First-principles data

orthorhombic intermetallic Cs₂MgSn (Cmcm) by r²SCAN => conduction-band effective mass 0.54 m0